Calculated properties

| Formula | Case | Functional | Remark | AIM atomic charge of the reacting Si at the TS geometry [e] | AIM atomic charge of the reacting O at the TS geometry [e] |
|---|---|---|---|---|---|
| α-cristobalite SiO2(101) with 4.9 Si-H per nm² | etch step (*O)3SiH + H2O(g) → (*O)3Si(OH) + H2(g) (H2O replacing H), periodic slab with a lateral area of 1.63 nm² | r2SCAN+rVV10 | charges from the smooth valence density | 3.20 | -1.37 |